HSE06 gives a Si dangling bond (backed by three N) after H addition, near the interface of Si3N4 on the polar faces of Al0.25Ga0.75N (5.1 Å deep in a-Si3N4 on N-face Al0.25Ga0.75N (000-1), interface 2) (remark: one site in one model; a lower structure may be missing; a form with H as a separate proton is probably lower; not checked against measurements) a binding energy (positive if bound) relative to interstitial H 5.7 Å into the amorphous Si3N4 (Fermi level at the VBM of Al0.25Ga0.75N) of -2.43 eV.